Computed values

Crystal & Space group & System & Functional & Remark & ²⁷Al Fermi contact coupling A_iso [MHz] & ²⁷Al anisotropic hyperfine constant b (A∥ = a + 2b) [MHz] \\
\hline
wurtzite AlN & P63mc & Zn on Al's site next to Zr on Al's site, charge -1, spin 1/2, about Cs symmetry, nucleus: Al with 4 N at 1.86 to 1.91 Å, 3.32 Å from the atom with the most spin, mean of 2 alike & r2SCAN on HSE06 geometries & the isotropic part lacks core polarization & 12.6 & 1.23 \\
sapphire (aluminum(III) oxide) & - & C–Si complex (C_Al–Si_Al), charge +1, spin 1/2, about C3 symmetry, nucleus: Al with 6 O at 1.88 to 1.96 Å, 2.76 Å from the atom with the most spin & DD-PBE0 on HSE06 geometries & the isotropic part lacks core polarization & -7.29 & 1.51 \\